First-principles data

| formula | system | theory | remark | result |
|---|---|---|---|---|
| SiHI₂(ads) → SiI₂(ads) + H(ads) on hexagonal MoSi₂(101̄1) (Si termination) | - | harmonic transition-state theory on RPBE//rev-vdW-DF2 | the surface itself rearranges; the saddle has no imaginary mode on a rigid slab; the barrier may be too low, as DFT didn't follow the whole path | log10(k_rev/s⁻¹) at 300 °C, per site at unit coverages 7.1 |
| SrTiO₃ perovskite with 2 Ta on Ti sites and 1 strontium vacancy per 4 f.u. | stress-free C2 cell, most stable ordering found, pseudocubic frame with a ≤ b ≤ c | PBEsol | the same calculation in PBEsol on the r2SCAN+rVV10 structure missed its lab check | electronic contribution to the permittivity along a 5.81; electronic dielectric constant ε∞ along b 5.82; ε∞ along c 5.78 |
| Pca2_1 HfO₂ (011) slab in vacuum (12 cation layers) | polarization along the c axis, (1×2) surface cell, 1 O²⁻ added to the positive side and 1 removed from the negative side per 74 Å² | r2SCAN+rVV10 | the same calculation in HSE06 missed its lab check; the k-mesh can miss a band edge | ionization energy from the bulk VBM at the positive polar surface 6.45 eV; bulk-based ionization potential (IP) of the negative polar face 6.47 eV |
| non-crystalline Ga-Zn oxide of metal composition Ga:Zn = 1:5 | Ga atom (neighbours O at 1.85, 1.86 and 1.88 Å; nearest metal Zn at 2.89 Å; 1.75 Å from the defect) with the most spin in its sphere at an O vacancy holding one H (charge 0; as H on metal; the missing O was bonded to 1 Ga and 3 Zn; nearest metals Ga at 1.7 Å, Zn at 2.1 Å, Zn at 2.1 Å, Zn at 2.5 Å and Ga at 3.2 Å) | LAK on r2SCAN geometries | not checked against measurements; a learned potential made the glass; the isotropic part lacks core polarization; this form is never the stable one in HSE06 | ⁶⁹Ga Fermi-contact hyperfine constant 2250 MHz; ⁶⁹Ga hyperfine tensor principal component with the smallest absolute value 2172 MHz; intermediate-magnitude principal value of the ⁶⁹Ga hyperfine tensor 2173 MHz; ⁶⁹Ga hyperfine tensor eigenvalue of greatest magnitude 2405 MHz |
| non-crystalline In-Ga oxide of metal composition In:Ga = 1:1 | O atom (bonded to 2 In and 1 Ga; 3.38 Å from the defect) at interstitial H (charge -1; as a hydroxyl; nearest metals Ga at 2.4 Å, In at 2.6 Å, In at 2.7 Å, Ga at 2.8 Å and Ga at 2.9 Å) | LAK on r2SCAN geometries | such values missed their lab check; a learned potential made the glass; the structure isn't a minimum in HSE06; metals trap two of the electrons, and in HSE06 such forms are almost never as stable as charge +1; includes a lasting rearrangement of the glass | ¹⁷O quadrupole coupling constant (C_Q) 4.74 MHz |
| loss of one H atom from adsorbed CH₃CH₂CH₂C to the Co/Si-terminated CoSi(100) surface, leaving CH₃CH₂CHC* and H* | - | harmonic transition-state theory on RPBE//rev-vdW-DF2 | - | log10 of the rate constant of the forward reaction in s⁻¹ at 200 °C 8.5; log10 of the rate constant of the forward reaction in s⁻¹ at 300 °C 9.5; log10 of the rate constant of the forward reaction in s⁻¹ at 400 °C 10.1; log10(k_rev/s⁻¹) at 300 °C, per site at unit coverages 10.1 |
| SiO2 on Si(110) | Si atom (bonded to 4 O at 1.59 to 1.62 Å; 3.4 Å from the defect's centre; 2.4 Å into the amorphous SiO2 from the interface) at interstitial H (charge -1; 0.1 Å into the Si from the interface) in a stack | r2SCAN ΔSCF on HSE06 geometries | atoms' shifts narrowly missed their lab check; one small model of the interface; the frozen core made Si's shifts 12% too large in test molecules | ΔEB(Si 2p) relative to the same atom in the defect-free system -0.83 eV |
| layer of atomic H on the stepped Mo(321) surface | 14.4 H/nm² | r2SCAN+rVV10 on rescaled rev-vdW-DF2 geometries | the same calculation in rev-vdW-DF2 missed its lab check on pure metals | mean adsorption energy per H atom (H taken from gaseous ½ H2, negative if exothermic) -0.75 eV |